## CF2 on α-cristobalite SiO2(101) with 4.9 Si-CH3/nm², coverage 0.61 per nm², reacted: CHF2 (with H from the surface, on C)
rev-vdW-DF2//r2SCAN+rVV10 results
remark: not checked against measurements; other products may be lower
reactive adsorption energy from the gas (negative if exothermic): -2.68 eV